Simulation summary

Calculations on the band of the O-H stretch of OH bonded to Hf (the highest in wavenumber of 3 such; one mode per cell) at the reacting site before the step Hf-O-H* + ZnEt2 → Hf-O-ZnEt* + C2H6 (earlier: HfCl4 binds at O-H and loses Cl as HCl, then H2O replaces the grafted group's Cl with OH, releasing HCl (three times)) on α-cristobalite SiO2(101) surface with 4.9 single silanol groups per nm² (1.6 nm² surface cell) with PBEsol yield a mean length of the stretching bonds of 0.964 Å.